formula; space group; system; theory; remark; result; lab value
hcp Cd; P63/mmc; +1.5% biaxial strain in the (10-10) plane; PBEsol; -; calculated VBM–CBM gap 0.00 eV; unstrained Cd (P63/mmc): band gap 0 eV (a metal, no gap)
Al3P2Sb; I-4m2; on the lattice of Ga3P2Sb; PW91+SOC; doubtful; electron band mass 0.33 m_e; -